Calculated properties

Formula & System & Method & Remark & Result \\
\hline
Σ3 (111)[1-10] symmetric tilt CSL boundary in CsCl-type NiAl with Al substituted by P & one solute atom per 0.57 nm² & DFT-PBEsol & not checked against measurements & segregation energy from a substitutional site in bulk NiAl (negative if bound) (most stable site) -0.52 eV \\
Al-site Cl at the coincidence interface of NiAl(110) on O-terminated α-quartz SiO2(0001) & substituting for Al 0.8 Å from the interface plane, one solute atom per 1.74 nm², matched at 15:8 surface cells, rotated by 30°, SiO2 strained by 2.9% and 0.8% & DFT-r2SCAN & not checked against measurements; an idealized interface, with no sites tried inside the SiO2; the partner has distorted; the solute has traded sites with a host atom; the solute relaxes over 1 Å off that site & segregation energy from a substitutional site in bulk NiAl (negative if bound) -4.68 eV \\
Al substituting for Ni at the coincidence interface of NiAl(110) with bcc Ta(110) & substituting on the most compressed Ni site, one antisite atom per 0.70 nm², matched at 2:3 surface cells, rotated by 0°, Ta strained by 0.1% and 0.1% & DFT-r2SCAN & not checked against measurements; an idealized interface, with no sites tried inside the Ta & segregation energy from a substitutional site in bulk NiAl (negative if bound) 0.05 eV \\
substitutional Si on the Ni site at the NiAl(110)/Ru(0001) coincidence interface & substituting on the most open Ni site, one solute atom per 0.93 nm², matched at 8:15 surface cells, rotated by 30°, Ru strained by -0.2% and -2.2% & DFT-r2SCAN & not checked against measurements; an idealized interface, with no sites tried inside the Ru & segregation energy from a substitutional site in bulk NiAl (negative if bound) -1.86 eV \\
Al-site Si at the commensurate NiAl(110)/TaN(0001) heterointerface, with TaN in the WC structure type and Ta-terminated & substituting on the most open Al site, one solute atom per 1.51 nm², matched at 13:20 surface cells, rotated by 16.1°, TaN strained by 1.5% and -0.6% & DFT-r2SCAN & not checked against measurements; an idealized interface, with no sites tried inside the TaN & segregation energy from a substitutional site in bulk NiAl (negative if bound) -0.27 eV \\